Simulation summary

- α-cristobalite SiO2(101) surface with 4.9 single silanol groups per nm², C atom (in C10H24N3O3W; bonded to 3 H and N) of the adsorbed product of the step O-W(NtBu)2(NMe2)* + O3 → O-W(NtBu)2(NMeCH2-OOOH)* (earlier: W(NtBu)2(NMe2)2 binds at O-H and loses NMe2 as HNMe2), adsorbed at a surface density of 0.61 × 10¹⁴ per cm²: r2SCAN+rVV10 (remark: the product may have lower forms) shortest bond length C-H 1.09 Å, longest bond length C-H 1.10 Å, bond length C-N 1.47 Å, height above the adsorbate-free surface's top heavy atom 1.8 Å
- amorphous In-Ga-Zn oxide (In:Ga:Zn = 1:4:1), O atom (neighbours Ga at 1.83 Å (which has 4 O), Ga at 1.92 Å (5 O), In at 2.12 Å (6 O); 3.65 Å from the defect) at an O vacancy (charge 0; the missing O was bonded to 1 In and 2 Ga; nearest metals In at 1.2 Å, Ga at 1.6 Å, Ga at 3.2 Å, Ga at 3.3 Å and Ga at 3.4 Å): DFT-r2SCAN (remark: such values missed their lab check; a learned potential made the glass; includes a lasting rearrangement of the glass) quadrupole coupling C_Q of ¹⁷O 4.71 MHz, field-gradient asymmetry η 0.57
- amorphous InGaZnO_x (In/Ga/Zn molar ratio 4/1/1), Ga atom (bonded to 4 O; 3.76 Å from the defect) at an O vacancy holding two H (charge 0; as two H on metals; the missing O was bonded to 3 In and 1 Zn; nearest metals In at 2.2 Å, Zn at 2.2 Å, In at 2.3 Å, In at 2.5 Å and Ga at 3.2 Å): HSE06 on r2SCAN geometries (remark: such values missed their lab check; a learned potential made the glass) quadrupole coupling C_Q of ⁷¹Ga 22.2 MHz
- diamond(100)-(2×1), with one H on each dimer atom, after replacing 11.9 H per nm² by Cl, cell area 1.01 nm²: r2SCAN+rVV10 mean Bader charge (added Cl bonded to 1 C) -0.20 e, mean Cl-C bond length (added Cl bonded to 1 C) 1.767 Å